Compound  Space group  System  Theory  Remark  ¹⁸³W Fermi contact coupling a_iso [MHz]
HZO  Pc, monoclinic  W-on-Hf substitution neighboring a vacancy on the O sublattice, polar orthorhombic phase, Hf and Zr in alternate (001) planes, charge +3, spin 1/2, on the O site with 2 Hf and 2 Zr at a mean 2.19 Å, about C1 symmetry, nucleus: W with 6 O at 1.81 to 2.13 Å, part of the defect and with the most spin  HSE06  transition-metal guests' couplings missed their lab check; much of the isotropic part may be the PAW potential's error; the PAW potential made test molecules' isotropic parts too large; the orbital term is left out, and may be large; the isotropic part lacks core polarization; in a test radical the isotropic part was over 25% off the all-electron value  -154